DFT results

DFT (r2SCAN) predicts that an O vacancy with Mg in place of Hf beside it near the interface of monoclinic HfO2(001) on amorphous SiO2 (0.2 Å into the monoclinic HfO2 from interface 1) (remark: one site in one model; a nearby site is lower; a lower state of another sort isn't counted; the same calculation in HSE06 missed its lab check) has an ε(0/-2) − E_VBM (monoclinic HfO₂) of 3.18 eV.